formula & space group & functional & remark & strongest infrared line between 770 and 1250 cm⁻¹ [cm⁻¹] \\
\hline
La$_2$O$_2$(SO$_4$) (lanthanum oxysulphate) & #15 & DFT-r2SCAN & with a line 98% as strong at 1097 cm⁻¹ & 1156 \\
baryte (barium sulphate) & - & DFT-r2SCAN & with a line 98% as strong at 1170 cm⁻¹ & 1064 \\